- amorphous InGaZnO4 (cooled at 270 K/ps), Ga atom (bonded to 4 O; 3.47 Å from the defect) at interstitial H (charge +1; as a hydroxyl; nearest metals Ga at 2.6 Å, Zn at 2.7 Å, In at 2.7 Å, In at 3.0 Å and In at 3.0 Å): HSE06 on r2SCAN geometries (remark: such values missed their lab check; a learned potential made the glass; includes a lasting rearrangement of the glass) ⁷¹Ga NMR quadrupolar coupling parameter C_Q 10.0 MHz
- amorphous In-Ga-Zn oxide (In:Ga:Zn = 2:1:2), Ga atom (bonded to 4 O at 1.78 to 1.86 Å), defect-free, quenched sample 4: LAK on r2SCAN geometries (remark: such values missed their lab check; a learned potential made the glass) ⁷¹Ga NMR quadrupolar coupling parameter C_Q -15.7 MHz
- amorphous In-Ga-Zn oxide (In:Ga:Zn = 3:2:1), Ga atom (bonded to 4 O; 3.80 Å from the defect) at an O vacancy holding one H (charge +1; as H on metal; the missing O was bonded to 2 In, 1 Ga and 1 Zn; nearest metals Ga at 1.9 Å, Zn at 2.5 Å, In at 2.7 Å, In at 3.1 Å and In at 3.6 Å): HSE06 on r2SCAN geometries (remark: such values missed their lab check; a learned potential made the glass) ⁷¹Ga NMR quadrupolar coupling parameter C_Q -15.2 MHz
- amorphous In-Ga-Zn oxide (In:Ga:Zn = 1:4:1), Ga atom (neighbours O at 1.84, 1.85 and 1.85 Å; H at 1.54 Å; nearest metal Zn at 2.90 Å; 1.54 Å from the defect) at an O vacancy holding one H (charge -1; as H on metal; the missing O was bonded to 1 In and 2 Ga; nearest metals Ga at 1.5 Å, In at 1.6 Å, Ga at 2.3 Å, Ga at 3.3 Å and Zn at 3.6 Å): LAK on r2SCAN geometries (remark: such values missed their lab check; a learned potential made the glass; metals trap two of the electrons, and in HSE06 such forms are almost never as stable as charge +1) ⁷¹Ga NMR quadrupolar coupling parameter C_Q 23.6 MHz, quadrupolar asymmetry parameter ηQ 0.88
- non-crystalline In-Ga oxide of metal composition In:Ga = 1:1, Ga atom (bonded to 4 O; 3.95 Å from the defect) at an O vacancy (charge +2; the missing O was bonded to 2 In and 1 Ga; nearest metals In at 2.2 Å, In at 2.4 Å, Ga at 2.8 Å, Ga at 3.1 Å and Ga at 3.4 Å): r²SCAN (remark: such values missed their lab check; a learned potential made the glass; includes a lasting rearrangement of the glass) ⁷¹Ga NMR quadrupolar coupling parameter C_Q 17.6 MHz, quadrupolar asymmetry parameter ηQ 0.38
- non-crystalline In-Ga oxide of metal composition In:Ga = 2:1, Ga atom (bonded to 5 O; to 4 O without the defect; 2.37 Å from the defect) at interstitial H (charge +1; as a hydroxyl; nearest metals Ga at 2.4 Å, In at 2.4 Å, Ga at 2.6 Å, Ga at 2.6 Å and In at 2.8 Å): r²SCAN (remark: such values missed their lab check; a learned potential made the glass; includes a lasting rearrangement of the glass) ⁷¹Ga NMR quadrupolar coupling parameter C_Q -27.1 MHz, quadrupolar asymmetry parameter ηQ 0.30
- amorphous Ga2O3 (a-Ga2O3), Ga atom (with a share of the trapped electrons; neighbours O at 1.88, 1.96, 1.97 and 2.18 Å; nearest metal Ga at 2.41 Å; 3.43 Å from the defect) at interstitial H (charge -1; as a hydroxyl; nearest metals Ga at 2.2 Å, Ga at 2.7 Å, Ga at 3.0 Å, Ga at 3.2 Å and Ga at 3.3 Å): HSE06 on r2SCAN geometries (remark: such values missed their lab check; a learned potential made the glass; metals trap two of the electrons, and in HSE06 such forms are almost never as stable as charge +1; includes a lasting rearrangement of the glass) ⁷¹Ga NMR quadrupolar coupling parameter C_Q -27.6 MHz, quadrupolar asymmetry parameter ηQ 0.40
- amorphous multicomponent oxide with In, Ga and Zn cations in a mole ratio of 1:3:2, Ga atom (bonded to 5 O at 1.83 to 2.18 Å), melt-quench model no. 3, without defects: r2SCAN with semicore states (remark: such values missed their lab check; a learned potential made the glass) ⁷¹Ga NMR quadrupolar coupling parameter C_Q 26.1 MHz
- amorphous multicomponent oxide with In, Ga and Zn cations in a mole ratio of 1:2:1, Ga atom (bonded to 5 O at 1.85 to 2.10 Å), melt-quench model no. 2, without defects: LAK on r2SCAN geometries (remark: such values missed their lab check; a learned potential made the glass) ⁷¹Ga NMR quadrupolar coupling parameter C_Q -21.6 MHz
- amorphous multicomponent oxide with In, Ga and Zn cations in a mole ratio of 3:1:2, Ga atom (bonded to 4 O; 3.88 Å from the defect) at an O vacancy (charge 0; the missing O was bonded to 3 In; nearest metals In at 1.8 Å, In at 1.8 Å, In at 2.1 Å, Ga at 3.6 Å and Zn at 3.7 Å): r²SCAN (remark: such values missed their lab check; a learned potential made the glass) ⁷¹Ga NMR quadrupolar coupling parameter C_Q -17.0 MHz, quadrupolar asymmetry parameter ηQ 0.09
- amorphous In-Ga-Zn oxide (In:Ga:Zn = 1:1:2), Ga atom (with a share of the trapped electrons; neighbours O at 1.88, 1.92 and 1.92 Å; nearest metal Ga at 2.56 Å; 1.55 Å from the defect) at an O vacancy (charge 0; the missing O was bonded to 1 In and 2 Ga; nearest metals Ga at 1.5 Å, Ga at 1.6 Å, In at 2.3 Å, Zn at 3.1 Å and Ga at 3.4 Å): LAK on r2SCAN geometries (remark: such values missed their lab check; a learned potential made the glass) ⁷¹Ga NMR quadrupolar coupling parameter C_Q -19.3 MHz, quadrupolar asymmetry parameter ηQ 0.52
- non-crystalline Ga-Zn oxide of metal composition Ga:Zn = 5:1, Ga atom (bonded to 4 O; to 5 O without the defect; 2.30 Å from the defect) at interstitial H (charge +1; as a hydroxyl; nearest metals Ga at 2.3 Å, Ga at 2.4 Å, Ga at 2.5 Å, Ga at 2.5 Å and Ga at 3.1 Å): HSE06 on r2SCAN geometries (remark: such values missed their lab check; a learned potential made the glass) ⁷¹Ga NMR quadrupolar coupling parameter C_Q -21.2 MHz
- non-crystalline In-Ga oxide of metal composition In:Ga = 1:5, Ga atom (bonded to 4 O; 2.25 Å from the defect) at interstitial H (charge -1; as H on metal; nearest metals Ga at 1.7 Å, Ga at 1.8 Å, Ga at 2.3 Å, Ga at 2.8 Å and In at 3.3 Å): LAK on r2SCAN geometries (remark: such values missed their lab check; a learned potential made the glass; usually not the lowest form at this charge; the sign means little, as η is near 1) ⁷¹Ga NMR quadrupolar coupling parameter C_Q 15.8 MHz
- amorphous In-Ga oxide (In:Ga = 3:1), Ga atom (bonded to 5 O; 2.67 Å from the defect) at interstitial H (charge +1; as a hydroxyl; nearest metals In at 2.4 Å, Ga at 2.7 Å, In at 2.7 Å, In at 2.8 Å and In at 2.9 Å): HSE06 on r2SCAN geometries (remark: such values missed their lab check; a learned potential made the glass; the sign means little, as η is near 1) ⁷¹Ga NMR quadrupolar coupling parameter C_Q -8.2 MHz
- amorphous multicomponent oxide with In, Ga and Zn cations in a mole ratio of 2:2:1, Ga atom (bonded to 5 O; 3.28 Å from the defect) at interstitial H (charge -1; as H on metal; nearest metals In at 1.9 Å, In at 1.9 Å, Zn at 3.0 Å, Ga at 3.3 Å and In at 3.4 Å): r²SCAN (remark: such values missed their lab check; a learned potential made the glass; usually not the lowest form at this charge; the sign means little, as η is near 1) ⁷¹Ga NMR quadrupolar coupling parameter C_Q -18.5 MHz, quadrupolar asymmetry parameter ηQ 0.92
- non-crystalline Ga-Zn oxide of metal composition Ga:Zn = 2:1, Ga atom (bonded to 5 O; to 4 O without the defect; 3.61 Å from the defect) at interstitial H (charge -1; as H on metal; nearest metals Zn at 1.7 Å, Zn at 1.8 Å, Zn at 1.9 Å, Ga at 3.1 Å and Ga at 3.5 Å): HSE06 on r2SCAN geometries (remark: such values missed their lab check; a learned potential made the glass; usually not the lowest form at this charge; includes a lasting rearrangement of the glass; the sign means little, as η is near 1) ⁷¹Ga NMR quadrupolar coupling parameter C_Q 15.8 MHz